First-principles data

Q: What does LAK on r2SCAN geometries give for a Ga atom (bonded to 4 O; 3.77 Å from the defect) at an O vacancy (charge +2; the missing O was bonded to 2 Ga and 1 Zn; nearest metals Ga at 1.8 Å, Ga at 2.0 Å, Zn at 2.3 Å, Zn at 3.0 Å and Zn at 3.7 Å) in low-density amorphous InGaZnO4 (5.24 g/cm³) (remark: such values missed their lab check; a learned potential made the glass; includes a lasting rearrangement of the glass)?
A: The quadrupole coupling C_Q of ⁷¹Ga is -18.0 MHz.